{"formula": "fluorinated anatase TiO2(001), with 4.7 terminal F per nm²", "case": "etch step *TiF + HCl(g) → *TiF-Cl + H (on 1 O) (HCl splitting its H-Cl bond), 1.28 nm² cell", "xc": "r²SCAN+rVV10", "remark": "the saddle covers only a later part of the step", "TS Bader partial charge on the reacting Ti atom [e]": 2.37, "TS Bader partial charge on the reacting O atom [e]": -1.17, "TS Bader partial charge on the reacting Cl atom [e]": -0.44, "TS Bader partial charge on the reacting H atom [e]": 0.45}
{"formula": "Ni", "sg": "Fm-3m", "case": "freestanding (111) thin film (t = 1 nm), at 300 K, for charge transport in the [10-1] direction in a slab of 5 atomic planes", "xc": "DFT (PBEsol)", "remark": "not checked against measurements", "ballistic conductance per unit width [G₀/nm]": 21.2, "ballistic Landauer conductance per cross-sectional area G/A [×10¹⁵ S/m²]": 1.64, "(G_bal/A)/(G_bal/A)_bulk": 0.862, "relative conductivity σ/σ_bulk (constant-τ approximation, same τ for both)": 0.842, "percentage of ballistic conductance carried by majority-spin electrons [%]": 33}
{"formula": "C", "sg": "Fd-3m", "case": "(O_{C} + O_{C}) complex, charge -2, C2h symmetry, atom: the other of the defect's two O, with 2 C as neighbours", "xc": "DFT (r2SCAN)", "highest single-atom vibrational wavenumber with all other atoms frozen [cm^-1]": 970, "Einstein wavenumber along the intermediate principal axis (all other atoms fixed) [cm^-1]": 785, "ν̃_E (softest axis, all other atoms fixed) [cm^-1]": 448}
{"formula": "the aqueous cleavage of the Si-N bond of SiF3-NHSiF3 (a cluster model of silicon nitride) by water", "case": "3 further explicit waters, in pure water, associative path", "xc": "ωB97M-V/C-PCM//B3LYP-D4", "remark": "this method missed its lab check", "TS4 Gibbs energy ΔG referenced to the separate reactants at 25 °C (Si–N bond rupture) [kJ/mol]": -2.3, "product-complex free energy at 25 °C, referenced to the free reactants [kJ/mol]": -13.8}
{"formula": "pyridine adsorbed on Ge(111), with one H on each top Ge atom", "case": "adsorbed without dissociation, 0.80/nm²", "xc": "r²SCAN+rVV10", "shortest nonbonded C···H distance between adsorbate C and surface H [Å]": 2.78}
{"formula": "Al(CH3)Cl2 on Al-terminated D0₂₃-ZrAl3(110)", "xc": "detailed balance with unit sticking on r²SCAN+rVV10//rev-vdW-DF2", "remark": "the same calculation in rev-vdW-DF2 missed its lab check on binding energies", "log10 k_des (s⁻¹) at 200 °C": -4.0, "log10 k_des (s⁻¹) at 300 °C": -0.3, "log10 k_des (s⁻¹) at 400 °C": 2.2}
{"formula": "indium zinc oxide (amorphous, 5 In per 1 Zn)", "case": "13 O atoms (those within 4 Å of the defect) at an O vacancy (charge 0; the missing O was bonded to 2 In and 2 Zn; nearest metals In at 1.6 Å, Zn at 1.9 Å, In at 2.2 Å, Zn at 2.7 Å and In at 3.8 Å)", "xc": "DFT (r2SCAN)", "remark": "not checked against measurements; a learned potential made the glass; it may ionize in a larger cell", "mean O 1s binding energy shift in the initial-state approximation, relative to the same atoms without the defect [eV]": 0.15}
{"formula": "the reaction Cu(hfac)(vtms)* → Cu(vtms)* + hfac* on Al/Cu-terminated η2-CuAl(001) (axes b < c < a)", "case": "hfac: hexafluoroacetylacetonate, vtms: vinyltrimethylsilane, SiC5H12", "xc": "rev-vdW-DF2", "remark": "this method missed its lab check; it probably has a faster way to split", "forward barrier E_a,fwd, referenced to the adsorbed reactant [eV]": 0.30, "E_TS relative to the gas-phase reactant [eV]": -3.38}
{"formula": "vapor-phase conversion of SiH2I2 and In(CH3)3 into SiHI2CH3 and InH(CH3)2 by exchange of ligands", "xc": "ωB97M-V//ωB97X-D3(BJ)", "remark": "not checked against measurements", "enthalpy change of the reaction at 298 K [kJ/mol]": -38.5, "ΔG_r at 1 bar and 100 °C [kJ/mol]": -36.0, "ΔG_r at 1 bar and 200 °C [kJ/mol]": -35.9, "ΔG_r at 1 bar and 300 °C [kJ/mol]": -36.0, "ΔG_r at 1 bar and 400 °C [kJ/mol]": -36.1}
{"formula": "zircon-type HfSiO4", "case": "Ti_{Hf} defect, total magnetic moment 1 μB for q = -1 and 2 μB for q = -2", "xc": "HISS", "remark": "such values missed their lab check", "spectral width of the emission at T = 0 K (h⁺ capture, initial q = -2) [eV]": 0.58}
{"formula": "As dangling bond (back-bonded to two Ga and one In) near the Al2O3/In0.5Ga0.5As(110) interface", "case": "1.0 Å into the In0.5Ga0.5As from interface 1, the upper (110) face of In0.5Ga0.5As against Al2O3, total charge 0, reaction: As• + H2O → As-OH + H", "xc": "r²SCAN+rVV10", "remark": "one path at one site in one model; the released atom ends up bonded, not free; an end point may not be fully relaxed; the climb out of an intermediate well exceeds this barrier; more than one step, with one saddle converged; not checked against measurements", "reverse activation energy [eV]": 0.21}
{"formula": "a (001) superlattice of perovskite SrTiO3 and SrZrO3", "case": "1 and 3 cation planes in turn, stress-free, space group Pc, pseudocubic axes a ≤ b, single domain at 0 K and fixed strain", "xc": "DFT-LDA", "remark": "not checked against measurements; the cell is polar, so this may be a frozen ferroelectric's response; omits the quantum motion that keeps real SrTiO3 non-polar", "lowest principal static dielectric constant": 33.5, "intermediate principal static dielectric constant": 33.8, "largest principal zero-frequency dielectric constant": 51.0}
{"formula": "Ta-doped InGaZnO4 (R3m, 4% of Ga sites, 4.9×10²⁰ cm⁻³)", "case": "charge-neutral periodic doped supercell, Ga and Zn in different crystal layers, at the pristine r2SCAN lattice parameters", "xc": "DFT (r2SCAN)", "remark": "not checked against measurements", "average relative change in lattice parameter for an unconstrained cell [%]": 0.282, "fractional change in the c lattice constant if the supercell were relaxed [%]": 0.161, "relative change in lattice parameter perpendicular to c at zero stress [%]": 0.342, "ratio of linear lattice strain to dopant concentration, ε/N [Å3]": 5.75, "computed energy gap change attributable purely to doping-induced lattice strain [eV]": -0.030}
{"formula": "gaseous Rh(SiH3)(CO)", "case": "name: carbonyl(silyl)rhodium", "xc": "G0W0@ωB97X-D3(BJ)//ωB97X-D3(BJ)", "remark": "not checked against measurements", "binding energy of occupied level 1, counted from the highest, with levels of like energy grouped [eV]": 8.0, "binding energy of occupied level 2, counted from the highest, with levels of like energy grouped [eV]": 8.7, "binding energy of occupied level 3, counted from the highest, with levels of like energy grouped [eV]": 9.3, "binding energy of occupied level 4, counted from the highest, with levels of like energy grouped [eV]": 9.6, "binding energy of occupied level 5, counted from the highest, with levels of like energy grouped [eV]": 10.5, "binding energy of occupied level 6, counted from the highest, with levels of like energy grouped [eV]": 12.3}
{"formula": "baddeleyite (ZrO2)", "case": "Ir_{Zr} defect, charge +1, spin 1, about C1 symmetry, nucleus: Ir with 6 O at 1.85 to 2.05 Å, part of the defect and with the most spin", "xc": "hybrid DFT (HSE06)", "remark": "the ground state is unsure", "spin-up minus spin-down electron count in the atom's Voronoi cell [electrons]": 1.264, "integrated s spin density inside the atomic PAW sphere [electrons]": 0.076, "net p-electron spin within the atom's projector augmented-wave sphere [electrons]": 0.010, "d-orbital spin population in the atom's PAW sphere [electrons]": 1.262, "f-orbital spin population in the atom's PAW sphere [electrons]": 0.001}
{"formula": "bare Si0.5Ge0.5(100)-p(2×2) with asymmetric dimers", "case": "recoil ejection of Si from the surface, kick along the outward normal to the Si atom, which has 3 Si-Ge and 1 Si-Si bonds to the surface and lies 1.55 Å below the highest atom, 1.22 nm² cell at 0 K", "xc": "r²SCAN molecular dynamics", "remark": "not checked against measurements; it probably has to squeeze past another atom", "minimum recoil kinetic energy needed to escape the surface [eV]": 9.43, "recoil threshold energy normalised by the frozen-atom removal energy": 1.27}